When InGa5Al2As8 in No. 5 (at 4.5 gigapascals) is calculated with HSE06, the longest Ga–X distance (X = first-shell neighbor) is 2.439 angstrom and the dilatation ΔV/V is -5.452 %.
When CH7Ga3O in No. 2 ((010)-plane biaxial strain: -2.4%) is calculated with rVV10, the longest Ga–X distance (X = first-shell neighbor) is 1.767 angstrom and the strain perpendicular to the (010) plane is 4.143 %.